First-principles data

r2SCAN+rVV10 with HSE06 band edges run on LaSb3Te6 in P21/m, Zr on La's site finished: (1+/0) CTL above the VBM = 0.83 eV, (1+/0) CTL below the CBM = 0.00 eV
HSE06 run on Na2PdO2 in Immm, Ca on Na's site (remark: further charges may be stable) finished: (1+/0) CTL above the VBM = 2.18 eV, (1+/0) CTL below the CBM = 0.93 eV
r2SCAN with HSE06 band edges run on tetragonal PTO, point defect V_Pb (remark: further charges may be stable) finished: (2+/0) CTL above the VBM = 0.09 eV, (2+/0) CTL below the CBM = 2.97 eV, (0/2-) CTL above the VBM = 0.10 eV, (0/2-) CTL below the CBM = 2.96 eV
r2SCAN+rVV10 with HSE06 band edges run on AgCd2GaSe4 in I-42m, point defect N_Se (remark: further charges may be stable) finished: (0/1-) CTL above the VBM = 0.34 eV, (0/1-) CTL below the CBM = 1.10 eV
HSE06 run on ferroelectric orthorhombic hafnia, F_O-Mg_Hf pair finished: (1-/3-) CTL above the VBM = 5.77 eV, (1-/3-) CTL below the CBM = 0.31 eV
HSE06 run on La3BO3N2 in Pnma, O vacancy, site 4c at 0.4 0.25 0.42 (remark: further charges may be stable) finished: (2+/1+) CTL above the VBM = 2.09 eV, (2+/1+) CTL below the CBM = 0.06 eV, (1+/0) CTL above the VBM = 2.13 eV, (1+/0) CTL below the CBM = 0.01 eV
r2SCAN with HSE06 band edges run on ZrTiO4 in P2/c, Al on Ti's site finished: (1+/0) CTL above the VBM = 0.87 eV, (1+/0) CTL below the CBM = 3.87 eV, (0/1-) CTL above the VBM = 1.00 eV, (0/1-) CTL below the CBM = 3.75 eV
r2SCAN+rVV10 with HSE06 band edges run on HgZnSe2 in I-42d, point defect V_Zn finished: (2+/0) CTL above the VBM = 0.13 eV, (2+/0) CTL below the CBM = 0.87 eV, (0/2-) CTL above the VBM = 0.40 eV, (0/2-) CTL below the CBM = 0.60 eV
HSE06 run on h-boron nitride in P63/mmc, Mg_B-Mg_B pair (remark: the host may rearrange around Mg_B–Mg_B(+1); Mg_B–Mg_B can rearrange into a lower defect) finished: (1+/0) CTL above the VBM = 1.05 eV, (1+/0) CTL below the CBM = 4.50 eV
HSE06 run on zircon-type hafnium silicate, La_Hf-P_Si pair (remark: La_Hf–P_Si(-4) has rearranged away from the named sites; some electrons of La_Hf–P_Si(-4) may be the host's own; La_Hf–P_Si(-4) may not be converged) finished: (2-/4-) CTL above the VBM = 6.80 eV, (2-/4-) CTL below the CBM = 0.44 eV
DD-RSH-CAM run on Cd2(SO4)(OH)2 in C2/c, point defect Cl_O, Wyckoff position 8f (0.18, 0.13, 0.8) finished: (1+/1-) CTL above the VBM = 5.64 eV, (1+/1-) CTL below the CBM = 1.28 eV
r2SCAN with HSE06 band edges run on MgHf2O5 in Cmcm, point defect Mg_Hf (remark: further charges may be stable) finished: (0/1-) CTL above the VBM = 1.77 eV, (0/1-) CTL below the CBM = 4.68 eV, (1-/2-) CTL above the VBM = 1.87 eV, (1-/2-) CTL below the CBM = 4.58 eV
r2SCAN with HSE06 band edges run on Sr3O(CO4) in I4/mcm, point defect V_Sr, Wyck. 8h, x/a = 0.18, y/b = 0.68, z/c = 0 (remark: further charges may be stable) finished: (2+/1+) CTL above the VBM = 0.79 eV, (2+/1+) CTL below the CBM = 5.79 eV, (1-/2-) CTL above the VBM = 1.26 eV, (1-/2-) CTL below the CBM = 5.32 eV
DD-RSH-CAM run on LiNbO3-type magnesium metastannate, point defect V_O (remark: further charges may be stable) finished: (2+/1+) CTL above the VBM = 3.70 eV, (2+/1+) CTL below the CBM = 1.86 eV, (1+/0) CTL above the VBM = 3.95 eV, (1+/0) CTL below the CBM = 1.61 eV
r2SCAN with HSE06 band edges run on Ca3VN3 in Cmcm, point defect Vac_N, Wyckoff site 8g, x = 0.19, y = 0.62, z = 0.25 finished: (2+/1+) CTL above the VBM = 0.31 eV, (2+/1+) CTL below the CBM = 1.58 eV, (1+/0) CTL above the VBM = 1.20 eV, (1+/0) CTL below the CBM = 0.69 eV
DD-RSH-CAM run on HgCd3Cl8 in R-3m, point defect H_i finished: (1+/1-) CTL above the VBM = 3.88 eV, (1+/1-) CTL below the CBM = 1.54 eV
PBE0 run on HZO in Pc, Mg_Hf-Si_Hf pair, ordered alloy structure (remark: the host may rearrange around Mg_Hf–Si_Hf(0)) finished: (0/2-) CTL above the VBM = 2.01 eV
r2SCAN with HSE06 band edges run on SrMg3TiN4 in I41/a, N vacancy, site 16f at 0.08 0.08 0.69 finished: (3+/2+) CTL above the VBM = 0.65 eV, (3+/2+) CTL below the CBM = 2.95 eV, (2+/1+) CTL above the VBM = 1.38 eV, (2+/1+) CTL below the CBM = 2.22 eV, (1+/0) CTL above the VBM = 2.40 eV, (1+/0) CTL below the CBM = 1.19 eV
HSE06 run on thallium bismuth sulfide in R-3m, point defect Tl_i finished: (1+/0) CTL above the VBM = 0.83 eV, (1+/0) CTL below the CBM = 0.00 eV
DD-RSH-CAM run on tetragonal yttrium tantalate in I41/a, point defect Mg_Y finished: (1+/1-) CTL above the VBM = 1.90 eV, (1+/1-) CTL below the CBM = 5.46 eV
HSE06 run on Sr3AlSb3 in Cmce, point defect Li_Sr, Wyckoff position 8f (0, 0.19, 0.15) finished: (0/1-) CTL above the VBM = 0.03 eV, (0/1-) CTL below the CBM = 1.00 eV
HSE06 run on Na3Ag3W2O6F6 in R-3, point defect V_Na, at (0, 0, 0), Wyckoff 3a (remark: further charges may be stable) finished: (0/1-) CTL above the VBM = 0.73 eV, (0/1-) CTL below the CBM = 3.29 eV
r2SCAN run on wurtzite ZnO in P63mc, Al on Zn's site next to N on O's site finished: (1+/0) CTL above the VBM = -0.05 eV
r2SCAN with HSE06 band edges run on calcium cyanamide in R-3m, point defect S_N finished: (1+/0) CTL above the VBM = 2.66 eV, (1+/0) CTL below the CBM = 2.16 eV, (0/1-) CTL above the VBM = 2.86 eV, (0/1-) CTL below the CBM = 1.96 eV